First-principles data

| Compound | Symmetry | Case | Theory | Remark | Result |
|---|---|---|---|---|---|
| HfZrO4 | Pc, #7 | yttrium replacing hafnium neighboring aluminum replacing hafnium (Y_Hf–Al_Hf), polar orthorhombic phase, Hf and Zr in alternate (001) planes, charge -1, spin 1/2, about C1 symmetry, nucleus: O with 1 Al at 1.90 Å, 1 Zr at 2.33 Å and 1 Y at 2.56 Å, with the most spin | r²SCAN on HSE06 geometries | this charge is never the stable one | quadrupole coupling eQVzz/h of ¹⁷O -10.5 MHz; net spin on the atom (in its Voronoi cell) 0.664 electrons |
| tetragonal GeO2 | - | oxygen vacancy neighboring silicon replacing germanium (V_O–Si_Ge), charge +1, spin 1/2, about C2v symmetry, nucleus: O with 1 Si at 1.76 Å and 2 Ge at 1.91 to 1.98 Å, 3.37 Å from the atom with the most spin, mean of 4 alike | r²SCAN on HSE06 geometries | this charge is never the stable one | quadrupole coupling eQVzz/h of ¹⁷O 6.39 MHz; net spin on the atom (in its Voronoi cell) 0.013 electrons |
| HfSiO4 | I41/amd, #141 | antimony replacing hafnium (Sb_Hf), charge 0, spin 1/2, about D2d symmetry, nucleus: O with 1 Si at 1.62 Å and 2 Hf at 2.11 to 2.27 Å, 4.54 Å from the atom with the most spin, mean of 4 alike | DD-PBE0 on HSE06 geometries | this charge is never the stable one; the sign means little, as η is near 1 | quadrupole coupling eQVzz/h of ¹⁷O -2.90 MHz |
| α-Al2O3 | R-3c, #167 | zinc replacing aluminum neighboring nitrogen replacing oxygen (Zn_Al–N_O), charge -1, spin 1/2, about C1 symmetry, nucleus: O with 3 Al at 1.82 to 1.92 Å and 1 Zn at 1.96 Å, 2.9 Å from the atom with the most spin | r²SCAN on HSE06 geometries | - | quadrupole coupling eQVzz/h of ¹⁷O 2.28 MHz; net spin on the atom (in its Voronoi cell) 0.029 electrons |